Calculated properties

Ge adatom on Al(110)
functional: transition-state theory on PBEsol with r2SCAN+rVV10's prefactor
remark: the same calculation in r2SCAN+rVV10 missed its lab check on barriers
adatom hop rate per path along the easy diffusion direction at 25 °C: 4.9 s⁻¹
adatom hop rate per path along the easy diffusion direction at 100 °C: 1100 s⁻¹
adatom hop rate per path along the easy diffusion direction at 250 °C: 510000 s⁻¹
adatom hop rate per path along the easy diffusion direction at 400 °C: 1.6e+07 s⁻¹

a free-standing (101) film of 8 cation layers cut from non-polar orthorhombic (Pbcn) Hf0.5Zr0.5O2, indexed on a 4.9 × 5.7 × 5.2 Å cell, Hf and Zr in alternate planes, bare
functional: r2SCAN+rVV10
remark: this method missed its lab check; it may have no barrier to the lower form; only metastable
expansion (+) or contraction (−) of the 1–2 cation layer spacing relative to bulk (numbering starts at the face with the higher vacuum level): -52.3 %
expansion (+) or contraction (−) of the 2–3 cation layer spacing relative to bulk (numbering starts at the face with the higher vacuum level): 23.6 %
expansion (+) or contraction (−) of the 3–4 cation layer spacing relative to bulk (numbering starts at the face with the higher vacuum level): -7.7 %
expansion (+) or contraction (−) of the 5–6 cation layer spacing relative to bulk (numbering starts at the face with the higher vacuum level): -10.3 %

Ta on Hf's site near the interface of amorphous HfO2 on amorphous SiO2, 0.1 Å into the amorphous HfO2 from interface 2, at a site bonded to 7 O
functional: HSE06
remark: one site in one model; a metastable level; the glass itself may hold the carrier; includes a wider rearrangement of the stack; not converged with the cell's size; this method missed its lab check
thermodynamic charge-state transition energy (-2/-3) measured from the valence band top of amorphous SiO<sub>2</sub>: 5.08 eV
energy from the -2/-3 transition level up to the amorphous SiO<sub>2</sub> CBM: 2.39 eV

amorphous In-Ga oxide (In:Ga = 3:1), O atom (bonded to 4 In; 3.70 Å from the defect) at an O vacancy holding two H (charge +2; as one H on metal and a hydroxyl; the missing O was bonded to 4 In; nearest metals In at 2.2 Å, In at 2.2 Å, In at 2.2 Å, In at 2.7 Å and In at 3.8 Å)
functional: HSE06 on r2SCAN geometries
remark: such values missed their lab check; a learned potential made the glass
¹⁷O quadrupolar coupling constant C_Q: 1.93 MHz

WSe<sub>2</sub>, Se PKA, 2H polytype, bonded to 3 W, 168-atom cell at 0 K, at r2SCAN+rVV10's lattice, kicked about 3° off [11-20], 47° from pointing at a bonded neighbour, on a line that passes 0.2 Å from the Se atom 3.3 Å ahead, one trajectory after a recoil of 29.7 eV
functional: HSE06 on r2SCAN geometries
remark: not checked against measurements
E<sub>stored</sub> (relaxed defect configuration): 6.86 eV

low-density amorphous SiO<sub>2</sub>, reaction Si-O + H2 → Si-H + H-O of one molecule with one Si-O bond, mean over 3 typical bonds
functional: r2SCAN on r2SCAN+rVV10 geometries
remark: barely checked against measurements; the glass is a bond-switching model; probably about 0.2 eV too low, to judge by coupled cluster on molecules; at some sites the attacked bond doesn't fully break
relative TS energy ΔE<sub>TS</sub> (w.r.t. the gas-phase reactant and guest-free glass): 2.65 eV
barrier to reaction from the molecule's energetically most favourable state beside the bond: 2.64 eV

cubic Y<sub>2</sub>O<sub>3</sub>, substitutional Bi on the Y site, charge -3, spin 1/2, on the Y site with 6 O at a mean 2.28 Å, about C1 symmetry, nucleus: O with 4 Y at 2.23 to 2.33 Å, 3.49 Å from the atom with the most spin
functional: HSE06
remark: this charge is never the stable one
p-orbital spin population in the atom's PAW sphere: 0.014 electrons

Si(110), with one H on each top Si atom, etch step (*Si)(*SiH)SiBr2 → the surface without it + SiBr2(g) (SiBr2 leaving; once the site has reacted with 1 HBr), 1.25 nm² cell
functional: HSE06-D3(BJ)//r2SCAN+rVV10 with a ωB97M-V cluster correction
remark: not checked against measurements
reaction energy to the pre-desorption adsorbed state: 0.76 eV

gas-phase ion-pair formation e⁻ + Y(NMe2)3 → Y(NMe2)2⁺ + NMe2⁻ + e⁻
functional: PBE0-D3(BJ)//ωB97X-D3(BJ)
remark: not checked against measurements
E<sub>th</sub> (thermochemical, 0 K): 8.12 eV

CuInP2S6-type monolayer of CuGaP2S6 at the transition state of uniform polarization reversal, the polar form is taken with its dipole pointing up, in an applied vertical field D/ε0, positive upward, atoms held fixed
functional: r2SCAN+rVV10
remark: not checked against measurements
energy relative to its polar form at 2 V/nm: 233.79 meV per 10-atom cell

surface reaction O<sub>2</sub>(a) → 2 O(a) on ruthenium (10-15) precovered with 2.4 Me-amd per square nanometre, 1.69 nm² cell, Me-amd: N,N'-dimethylacetamidinate
functional: harmonic transition-state theory on rev-vdW-DF2
remark: this method missed its lab check on clean surfaces' barriers; an adsorbed state may be short-lived; it may split as it lands
log10(k<sub>f</sub>/s⁻¹) at 200 °C: 13.0
log10(k<sub>f</sub>/s⁻¹) at 300 °C: 13.0
log10(k<sub>f</sub>/s⁻¹) at 400 °C: 13.0

hydroxylated m-HfO<sub>2</sub>(-111) with 2.3 terminal OH, 2.3 bridging OH and 2.3 H<sub>2</sub>O per nm², C atom (in C5HF6O2; bonded to O and 2 C; one of 2 alike) of reacted hexafluoroacetylacetone (enol) (split into C5HF6O2 (on Hf) and H (on O)), coverage 0.76 per nm²
functional: HSE06 ΔSCF on r2SCAN+rVV10 geometries
remark: not checked against measurements; other products may be lower; less sure, as electrons probably drifted into a level that the hole pulls down
core-level C 1s binding-energy shift (relative to C bonded to O and 2 C in gaseous Hhfac, a mean over 2 such atoms): -1.85 eV

monoclinic ZrO2 [P21/c], Pd migration by the interstitial mechanism, path: the lowest for long-range travel within one plane, charge +2
functional: r2SCAN
remark: a rival form or path lies close; it may have changed its form; not checked against measurements
migration barrier E<sub>m</sub> (ε<sub>biaxial</sub> = +2%, (001) plane): 3.671 eV

4H-SiC [No. 186], complex of substitutional Cl on the C site and substitutional As on the Si site, on the hexagonal site of Si and the quasi-cubic site of C, net spin 0 μB at charge +2 and 1 μB at charge +1, in a metastable form at charge +1
functional: HSE06
remark: such values missed their lab check
Franck–Condon relaxation energy in charge state +2 after a vertical transition from charge state +1: 0.68 eV
Huang–Rhys factor in charge state +2, starting from the geometry of charge state +1: 13
effective phonon energy ħΩ in charge state +2, along the +2/+1 configuration coordinate: 48 meV
Franck–Condon relaxation energy in charge state +1 after a vertical transition from charge state +2: 0.36 eV
Huang–Rhys factor in charge state +1, starting from the geometry of charge state +2: 7.4
effective phonon energy ħΩ in charge state +1, along the +2/+1 configuration coordinate: 40 meV

V_Si near the SiO<sub>2</sub>/Si<sub>0.75</sub>Ge<sub>0.25</sub>(110) interface (Si<sub>0.75</sub>Ge<sub>0.25</sub> pseudomorphic to Si), 2.9 Å into the Si0.75Ge0.25 from interface 1, at a site bonded to 2 Ge + 2 Si
functional: HSE06
remark: one site in one model; its rebonding leaves an atom further out short of a bond
net spin moment, q = +1: 1 μB
minimum germanium–germanium separation across the vacancy in the +1 charge state: 3.83 angstrom
largest atomic Hirshfeld spin population, on Ge, charge state +1: 0.45 μB

tetragonal (P4mm) PbZr<sub>0.5</sub>Ti<sub>0.5</sub>O<sub>3</sub>(001) sandwiched between short-circuited Rh(001) electrodes, 17 cation planes thick, ending in PbO, ordered alloy, fcc Rh strained to fit the film, single domain, planes counted from the interface that the polarization points away from
functional: r2SCAN+rVV10
remark: not checked against measurements; the electrode is strained by up to 6.0%; an interface reacted
average atoms-in-molecules (AIM) charge per cation in cation layer 1: 1.29 e
average atoms-in-molecules (AIM) charge per cation in cation layer 2: 2.43 e
average atoms-in-molecules (AIM) charge per cation in cation layer 3: 1.39 e
average atoms-in-molecules (AIM) charge per cation in cation layer 4: 2.45 e
average atoms-in-molecules (AIM) charge per cation in cation layer 5: 1.40 e
average atoms-in-molecules (AIM) charge per cation in cation layer 6: 2.45 e

Al,Cl-codoped t-ZrO<sub>2</sub> (P42/nmc) with 3.12% Al on the cation sublattice and 1.56% Cl on the anion sublattice, stress-free, one quasi-random Zr31AlO63Cl cell
functional: r2SCAN+rVV10
remark: not checked against measurements
ε<sub>∞</sub> (mean): 5.05

substitutional Ta at the W site in a freestanding 2H-WS<sub>2</sub> monolayer under a tensile biaxial strain of 2%
functional: dielectric-dependent range-separated hybrid r2SCAN
remark: a charge is only barely stable; such values missed their lab check
(+/0) CTL above the VBM: 0.06 eV
(+/0) CTL below the CBM: 2.36 eV
ε(+1/0) − E<sub>vac</sub>: -6.26 eV

interstitial H in a non-crystalline In-W-Zn mixed oxide (In:W:Zn = 3:1:2 by moles of metal), 155-atom sample no. 1, Fermi level at the conduction band minimum, against ½H2
functional: r2SCAN
remark: a learned potential made the glass; the activation energy is too high, to judge by measurements on In-Ga-Zn oxides
E<sub>f</sub> + E<sub>m</sub> (lowest formation energy, long-range migration barrier), q = +1: 0.43 eV

gaseous W(CO)4(NH3), name: amminetetracarbonyltungsten
functional: binary-encounter-Bethe (BEB) theory on G0W0 levels//ωB97X-D3(BJ)
remark: not checked against measurements
8 eV total electron ionisation (EI) cross-section: 0.350 Å²
10 eV total electron ionisation (EI) cross-section: 1.67 Å²
12 eV total electron ionisation (EI) cross-section: 2.85 Å²
15 eV total electron ionisation (EI) cross-section: 4.59 Å²
20 eV total electron ionisation (EI) cross-section: 8.99 Å²
30 eV total electron ionisation (EI) cross-section: 15.6 Å²

zinc-blende InP [F-43m], P on In's site next to P on In's site, charge -2, C1 symmetry, local vibrational mode: the 9th highest of 10 found about its light atoms, shared by the defect's P and P, in a phonon gap
functional: r2SCAN
remark: further local modes may be missing
modal KE fraction on the other defect P: 0.33
proportion of the vibrational mode's kinetic energy carried by one atom of the defect's phosphorus pair: 0.21
fractional contribution to the mode kinetic energy from one P neighbor 2.17 Å from the defect's P: 0.17
fractional contribution to the mode kinetic energy from one P neighbor 2.25 Å from the defect's P: 0.08
squared amplitude of the normalized mass-weighted eigenvector on an In atom close to the defect: 0.07
angle of the mode eigenvector to a ⟨111⟩ axis at the second of the defect's two phosphorus atoms: 17 deg

Al(CH3CH(CH2)CH3)2(Me-amd) adsorbed on Al-terminated NiAl(100), Me-amd: N,N'-dimethylacetamidinate
functional: rev-vdW-DF2
remark: some starts fell apart, so it may be short-lived
shortest aluminum-aluminum bond from adsorbate to surface: 2.63 angstrom
shortest H–Al bond length between adsorbate and surface: 2.00 angstrom
shortest N–Al bond length between adsorbate and surface: 1.98 angstrom
shortest C–Al bond length between adsorbate and surface: 2.13 angstrom
r<sub>max</sub>(Al–C), adsorbate-internal bonds: 2.07 angstrom
max. C-C bond length (adsorbate): 1.56 angstrom

amorphous indium-gallium oxide (1:1 In:Ga), O atom (neighbours Ga at 1.87 Å (which has 4 O), In at 2.00 Å (4 O), In at 2.25 Å (5 O); 2.16 Å from the defect) at an O vacancy (charge +2; the missing O was bonded to 3 In and 1 Ga; nearest metals In at 2.3 Å, Ga at 2.4 Å, In at 2.6 Å, In at 2.8 Å and In at 3.8 Å), 1 eV broadening, energy scale calibrated to ZnO's measured peak
functional: r2SCAN with half a core hole
remark: not checked against measurements; a learned potential made the glass
cross section at the 1st of 4 maxima in the O K-edge NEXAFS spectrum: 0.86 Mb
X-ray absorption cross-section σ at the 2nd of 4 O K-edge peaks: 1.02 Mb
σ<sub>peak</sub> (O K-edge XAS, peak 3 of 4): 0.79 Mb
σ<sub>abs</sub> at the 4th of 4 O K-edge maxima: 0.44 Mb

α-AlF3(11-20), reaction Al* + 3 F* + 3 SiBr4(g) → Al vacancy + AlBr3(g) + 3 SiFBr3(g) at a top Al atom (originally bonded to 5 F), 1.39 nm² cell
functional: rev-vdW-DF2//r2SCAN+rVV10
remark: r2SCAN+rVV10 missed its lab check on which materials etch
ΔE<sub>overall</sub> per atom removed: 2.81 eV

amorphous gallium-zinc oxide (1:1 Ga:Zn), O atom (bonded to 2 Ga and 1 Zn; 3.19 Å from the defect) at an O vacancy holding one H (charge -1; as H on metal; the missing O was bonded to 2 Ga and 1 Zn; nearest metals Ga at 1.9 Å, Zn at 2.1 Å, Ga at 2.6 Å, Zn at 3.0 Å and Zn at 3.1 Å)
functional: r2SCAN
remark: such values missed their lab check; a learned potential made the glass; metals trap two of the electrons
¹⁷O quadrupolar coupling constant C_Q: 4.66 MHz
asymmetry parameter η of the electric field gradient tensor: 0.33

amorphous Al2O3 on amorphous In3GaZn2O8, O atom (bonded to 1 W at 1.77 Å and 1 Zn at 2.22 Å with an angle of 101°; bonded to the added W; 6.4 Å into the amorphous In3GaZn2O8 from the other interface) at W on In's site with added H (charge +4; 7.1 Å into the amorphous In3GaZn2O8 from the interface) in a stack
functional: HSE06 ΔSCF
remark: atoms' shifts narrowly missed their lab check; one small model of the interface; includes a wider rearrangement of the stack
E<sub>B</sub> − ⟨E<sub>B</sub>⟩ for O 1s (average taken inside the amorphous In<sub>3</sub>GaZn<sub>2</sub>O<sub>8</sub> without the defect): 1.48 eV

added chlorine atom in amorphous Ru<sub>72</sub>B<sub>28</sub>, in one cell, at the highest saddle of the easiest endless path, with nearby atoms Ru 2.16, Ru 2.16, Ru 2.19, Ru 2.67 Å away
functional: r2SCAN
remark: a learned potential made the glass
imaginary vibrational frequency of Cl in the fixed host, lowest of three modes: 94 1/cm
frequency of the second-lowest of the three chlorine vibrational modes with the host held fixed: 359 1/cm
ν<sub>max</sub> of the three Cl modes (host fixed): 507 1/cm

a single In adatom on θ-TaN(0001), with a full layer of NH in the places of the next N
functional: rev-vdW-DF2
remark: the same calculation in r2SCAN+rVV10 missed its lab check on metal adatoms; an idealized termination
E<sub>b</sub> of the adatom relative to the free atom (negative = bound): -1.882 eV

V<sub>2</sub>N [No. 162], Pd diffusion by exchange with a vacancy, on V's site, paired with a vacancy of V
functional: PBEsol on r2SCAN geometries
remark: the same calculation in r2SCAN missed its lab check
E<sub>a</sub> for diffusion at constant c<sub>v</sub>: 2.37 eV

Ni(iPr-amd)2 adsorbed on Al-terminated Ni2Al3(10-11), iPr-amd: N,N'-diisopropylacetamidinate
functional: optB88-vdW//rev-vdW-DF2
remark: the same calculation in rev-vdW-DF2 missed its lab check on binding energies; some starts fell apart, so it may be short-lived
Gibbs free energy change on adsorption (harmonic) at 200 °C and 10 Pa: -3.58 eV
Gibbs free energy change on adsorption (harmonic) at 300 °C and 10 Pa: -3.20 eV
Gibbs free energy change on adsorption (harmonic) at 400 °C and 10 Pa: -2.82 eV

2H-AlN, complex of substitutional Ti on the Al site and substitutional S on the N site, charge 0, spin 1, about C3v symmetry, nucleus: Ti with 4 N at 2.04 to 2.42 Å and 1 S at 2.35 Å, part of the defect and with the most spin
functional: PBEsol on HSE06 geometries
local spin population from Voronoi analysis: 1.319 electrons

adsorbed O<sub>2</sub> on a hydroxylated α-Al<sub>2</sub>O<sub>3</sub>(0001) slab with 5.1 terminal OH and 5.1 bridging OH per square nanometre, coverage 0.73 per nm², intact
functional: RPBE-D3//r2SCAN+rVV10
remark: not checked against measurements
adsorption energy, defined as E(adsorbate/surface) − E(surface) − E(free adsorbate): -0.07 eV